Computed values

With r2SCAN ΔSCF on r2SCAN+rVV10 geometries, we obtain for an O atom (in C3H8AlO2; bonded to C and Al; accepting 2 H bonds from O) of the adsorbed product of the step O-AlMe(OiPr)* + H2O → O-Al(OH)(OiPr)* + CH4 (earlier: AlMe2(OiPr) monomer binds at O-H and loses Me as CH4) on La2O3(0001) (hexagonal, hydroxylated, 10.0 OH/nm²) (adsorption density 0.83 nm⁻²) (remark: its lab check passed, but had no case like this; one of several forms of this termination; the surface is metastable, as it has a lower form; the substrate's O line converged slowly; the product may have lower forms; a little less sure, as it converged slowly) a core-level O 1s binding-energy shift (relative to the substrate's own line) of 3.08 eV and a final-state (screening) part of the O 1s shift (relative to the substrate's own line) of 1.53 eV.
With PBEsol ΔSCF on HSE06 geometries, we obtain for an O atom (bonded to 1 H at 0.98 Å, 1 Si at 1.67 Å and 1 Zn at 2.13 Å; bonded to the added H; 0.1 Å into the amorphous InGaZnO4 from the interface) at an O vacancy with added H (charge +3; 0.6 Å into the amorphous InGaZnO4 from the interface) in a stack of amorphous InGaZnO4 with an amorphous SiO2 overlayer (model #2) (remark: atoms' shifts narrowly missed their lab check; one small model of the interface; includes a wider rearrangement of the stack; atoms move off their sites; the passivant doesn't stay bonded at the defect) a core-level O 1s binding-energy shift (relative to the same atom without the defect) of 2.94 eV, an initial-state part of the O 1s shift (relative to the same atom without the defect) of 2.33 eV and a final-state (screening) part of the O 1s shift (relative to the same atom without the defect) of 0.61 eV.
Calculations on an O atom (bonded to 2 Zr at 1.96 to 2.11 Å with an angle of 120°; 1.4 Å from the defect's centre; 4.3 Å into the amorphous ZrO2 from the electrode's outer plane) at an O vacancy (4.1 Å into the amorphous ZrO2 from the electrode's outer plane) in a stack of amorphous ZrO2 layer between (001)-oriented TiN electrodes with an additional 5.2 oxygen atoms per square nanometre with PBEsol ΔSCF on r2SCAN geometries (remark: atoms' shifts narrowly missed their lab check; one small model of the interface; includes a wider rearrangement of the stack; atoms move off their sites; a lower structure may be missing; the shift's zero is unsure by a few tenths of an eV) yield a core-level O 1s binding-energy shift (relative to the mean line 3 to 5.5 Å from the metal in the amorphous ZrO2 without the defect) of 0.14 eV, an initial-state part of the O 1s shift (relative to the mean line 3 to 5.5 Å from the metal in the amorphous ZrO2 without the defect) of 0.28 eV and a final-state (screening) part of the O 1s shift (relative to the mean line 3 to 5.5 Å from the metal in the amorphous ZrO2 without the defect) of -0.14 eV.
With r2SCAN ΔSCF, we obtain for an O atom (neighbours Zn at 1.93 Å (which has 5 O), Ga at 1.94 Å (3 O), Zn at 2.10 Å (4 O), Zn at 2.10 Å (4 O); 3.27 Å from the defect) at an O vacancy (charge 0; the missing O was bonded to 2 Ga and 2 Zn; nearest metals Zn at 1.5 Å, Ga at 1.5 Å, Zn at 2.3 Å, Ga at 2.3 Å and Ga at 3.5 Å) in amorphous oxide with a metal composition of In:Ga:Zn = 1:3:2 (remark: not checked against measurements; a learned potential made the glass) a core-level O 1s binding-energy shift (relative to its element's mean in the defect-free film) of -0.40 eV.
With r2SCAN ΔSCF, we obtain for an O atom (neighbours In at 2.02 Å (which has 5 O), In at 2.11 Å (6 O), In at 2.12 Å (6 O); 2.58 Å from the defect) at interstitial H (charge -1; as H on metal; nearest metals In at 1.8 Å, In at 2.1 Å, In at 2.4 Å, Zn at 3.0 Å and Zn at 3.1 Å) in amorphous In-Zn-O with In:Zn = 2:1 (remark: not checked against measurements; a learned potential made the glass; usually not the lowest form at this charge; without the cell's charged background, about 0.2 eV higher per unit of positive charge) a core-level O 1s binding-energy shift (relative to its element's mean in the defect-free film) of -1.07 eV.
Calculations on an O atom (of a hydroxyl; neighbours In at 2.09 Å (which has 6 O), In at 2.23 Å (5 O); H at 0.980 Å; 0.98 Å from the defect) at interstitial H (charge -1; as a hydroxyl; nearest metals Ga at 2.4 Å, In at 2.5 Å, In at 2.6 Å, Ga at 2.6 Å and Ga at 2.8 Å) in amorphous In-Ga oxide (In:Ga = 1:1) with HSE06 ΔSCF on r2SCAN geometries (remark: a learned potential made the glass; it may ionize in a larger cell; metals trap two of the electrons, and in HSE06 such forms are almost never as stable as charge +1; includes a lasting rearrangement of the glass; without the cell's charged background, about 0.2 eV higher per unit of positive charge) yield a core-level O 1s binding-energy shift (relative to its element's mean in the defect-free film) of 0.08 eV.
Calculations on an O atom (bonded to 2 Si at 1.63 to 1.65 Å with an angle of 132°; 3.3 Å from the defect's centre; 1.8 Å into the amorphous SiO2 from the interface) at an O vacancy (charge 0; 0.4 Å into the Si0.5Ge0.5 from the interface) in a stack of SiO2/Si0.5Ge0.5(001) system with the in-plane lattice parameter fixed to that of Si with PBEsol ΔSCF on HSE06 geometries (remark: atoms' shifts narrowly missed their lab check; one small model of the interface; the alloy is an ordered stand-in) yield a core-level O 1s binding-energy shift (relative to the mean line inside the amorphous SiO2 without the defect) of -0.79 eV, an initial-state part of the O 1s shift (relative to the mean line inside the amorphous SiO2 without the defect) of 0.06 eV and a final-state (screening) part of the O 1s shift (relative to the mean line inside the amorphous SiO2 without the defect) of -0.85 eV.
Calculations on an O atom (in C2CoNO3; bonded to N) of reacted Co(CO)3(NO) (split into C2CoNO3 (on Ir) and CO (on Ir)) on adsorbate-free Ir(111) (adsorption density 0.98 nm⁻²) with RPBE ΔSCF on r2SCAN+rVV10 geometries (remark: not checked against measurements; other products may be lower) yield a core-level O 1s binding-energy shift (relative to O bonded to N in gaseous Co(CO)3(NO), after adding the adsorbate-free surface's work function) of -3.43 eV.
With r2SCAN ΔSCF, we obtain for an O atom (of a hydroxyl; neighbours Zn at 2.08 Å (which has 3 O), In at 2.15 Å (6 O), In at 2.43 Å (6 O); H at 0.968 Å; 0.97 Å from the defect) at interstitial H (charge -1; as a hydroxyl; nearest metals Zn at 2.5 Å, In at 2.6 Å, In at 2.7 Å, In at 2.7 Å and In at 2.7 Å) in InGaZnO4 quenched into the amorphous state at 3 K ps⁻¹ (remark: a learned potential made the glass; metals trap two of the electrons, and in HSE06 such forms are almost never as stable as charge +1; includes a lasting rearrangement of the glass; without the cell's charged background, about 0.2 eV higher per unit of positive charge) a core-level O 1s binding-energy shift (relative to its element's mean in the defect-free film) of 1.49 eV.
Calculations on an O atom (bonded to 2 Ge at 1.76 Å with an angle of 125°; 4.2 Å from the defect's centre; 5.0 Å into the amorphous GeO2 from the interface) at a Ge dangling bond (backed by three O) (charge -1; 3.4 Å into the amorphous GeO2 from the interface) in a stack of GeO2 on (001)-oriented Ge with HSE06 ΔSCF (remark: atoms' shifts narrowly missed their lab check; one small model of the interface) yield a core-level O 1s binding-energy shift (relative to the same atom without the defect) of -0.45 eV.
Calculations on an O atom (bonded to 1 Al at 1.96 Å and 2 Zr at 1.99 to 2.13 Å; 2.3 Å from the defect's centre; 0.9 Å into the amorphous ZrO2 from the interface) at an O vacancy (charge 0; 1.1 Å into the amorphous Al2O3 from the interface) in a stack of amorphous Al2O3 with an amorphous ZrO2 overlayer with HSE06 ΔSCF (remark: atoms' shifts narrowly missed their lab check; one small model of the interface) yield a core-level O 1s binding-energy shift (relative to the same atom without the defect) of 0.11 eV.
Calculations on C on O's site next to In on Hf's site in monoclinic HfO2 in P21/c (charge +3, on the O site with 3 Hf at 2.04 to 2.14 Å, atom: O with 1 C at 1.40 Å and 2 Hf at 2.13 to 2.18 Å, 1.4 Å from the defect) with r2SCAN ΔSCF (remark: such values missed their lab check) yield a core-level O 1s binding-energy shift (relative to the same site in the perfect crystal) of 2.44 eV, a core-level O 1s binding-energy shift (relative to the mean over O's sites in the perfect crystal) of 2.19 eV, an initial-state part of the O 1s shift (relative to the same site in the perfect crystal) of 2.12 eV and a final-state (screening) part of the O 1s shift (relative to the same site in the perfect crystal) of 0.32 eV.